First-principles data

formula & space group & method & result \\
\hline
BaAu2P4 & Fddd & r²SCAN & mean Bader charge (Ba) 1.49 e; mean Bader charge (Au) -0.35 e; mean Bader charge (P) -0.20 e \\
Ra2BiF8 & Imm2 & r²SCAN & mean Bader charge (Ra) 1.78 e; mean Bader charge (Bi) 2.54 e; mean Bader charge (F) -0.76 e \\
CeAgSi2 & Cmcm & r²SCAN & mean Bader charge (Ce) 1.45 e; mean Bader charge (Ag) -0.32 e; mean Bader charge (Si) -0.56 e \\
Dy7Ir2Te2 & Imm2 & r²SCAN & mean Bader charge (Dy) 1.24 e; mean Bader charge (Ir) -2.81 e; mean Bader charge (Te) -1.54 e \\
Y$_{2}$AuSi & #38 & r²SCAN & mean Bader charge (Y) 1.72 e; mean Bader charge (Au) -1.91 e; mean Bader charge (Si) -1.54 e \\
Fr$_{2}$Hg$_{3}$Po$_{2}$ & #12 & r²SCAN+rVV10 & mean Bader charge (Fr) 0.75 e; mean Bader charge (Hg) -0.09 e; mean Bader charge (Po) -0.61 e \\
RhPd$_{4}$Au & #12 & r²SCAN & mean Bader charge (Rh) 0.14 e; mean Bader charge (Pd) 0.00 e; mean Bader charge (Au) -0.16 e \\
NbTe4I & P21/c & r²SCAN+rVV10 & mean Bader charge (Nb) 1.23 e; mean Bader charge (Te) -0.20 e; mean Bader charge (I) -0.43 e \\
Sr$_{2}$AgZnN & #11 & r²SCAN & mean Bader charge (Sr) 1.39 e; mean Bader charge (Ag) -1.06 e; mean Bader charge (Zn) 0.08 e; mean Bader charge (N) -1.80 e \\
Pd$_{2}$ZnAl & #225 & r²SCAN & mean Bader charge (Pd) -1.13 e; mean Bader charge (Zn) 0.45 e; mean Bader charge (Al) 1.80 e \\
PtCuAu$_{2}$ & #160 & r²SCAN & mean Bader charge (Pt) -0.23 e; mean Bader charge (Cu) 0.36 e; mean Bader charge (Au) -0.07 e \\
Sr$_{2}$InAl$_{3}$ & #8 & r²SCAN & mean Bader charge (Sr) 1.28 e; mean Bader charge (In) -1.21 e; mean Bader charge (Al) -0.45 e \\
La$_{3}$NbO$_{7}$ & #62 & r²SCAN & mean Bader charge (La) 2.15 e; mean Bader charge (Nb) 2.85 e; mean Bader charge (O) -1.33 e \\
SrFeF$_{5}$ & #8 & r²SCAN+U & mean Bader charge (Sr) 1.75 e; mean Bader charge (Fe) 2.15 e; mean Bader charge (F) -0.78 e \\
Y3Pt2Ga4 & C2/m & r²SCAN & mean Bader charge (Y) 1.73 e; mean Bader charge (Pt) -1.75 e; mean Bader charge (Ga) -0.43 e \\
Ni3TiTe4 & P-43m & r²SCAN & mean Bader charge (Ni) -0.01 e; mean Bader charge (Ti) 1.43 e; mean Bader charge (Te) -0.35 e \\